At the HSE06 on r2SCAN geometries level, an O atom (bonded to 2 In and 2 Zn; 2.95 Å from the defect) at an O vacancy holding one H (charge -1; as H on metal; the missing O was bonded to 1 In and 2 Ga; nearest metals Ga at 1.6 Å, In at 2.3 Å, Ga at 2.6 Å, Zn at 3.5 Å and Ga at 3.5 Å) in amorphous InGaZnO4 of low density (5.53 g/cm³) (remark: such values missed their lab check; a learned potential made the glass; metals trap two of the electrons, and in HSE06 such forms are almost never as stable as charge +1; includes a lasting rearrangement of the glass) shows a C_Q(¹⁷O) of -4.39 MHz.